First-principles data

## Gd3YFe4O12 (Pm)
r2SCAN+U results
volume: 11.5 A^3/atom